Simulation summary

Co3Pt7 in #12; r2SCAN meta-GGA; density: 17.98 g/cm³; energy above competing phases: 24 meV/atom; cohesive energy: 5.52 eV/atom; states at Fermi level: 0.84 per eV per atom
GeTe2 in P21/c; rev-vdW-DF2; density: 5.72 g/cm³; energy above competing phases: 91 meV/atom; states at Fermi level: 0.21 per eV per atom